Computed values

[r2SCAN-D4//ωB97X-D3(BJ)] gas-phase electron-impact dissociative ionization e + TaCl(OH) → Ta(OH)⁺ + Cl + 2e (remark: not checked against measurements; a ground state's spin is unsure): thermochemical threshold at 0 K = 12.10 eV